Computed values

With PET-OMat-S (machine-learned potential), we obtain for an indium substitutional on palladium (InPd) in monoclinic CaPdSi (space group P2₁/c) (substituted fraction x = 1/8) an energy of substitution of 1.76 eV.

Calculations on a germanium substitutional (GeAl) (site 1 of 2) in cubic Al (space group P4₁32) (substituted fraction x = 1/40) with HSE (remark: doubtful: it includes the strain energy of another functional's geometry) yield an energy of substitution of 0.37 eV.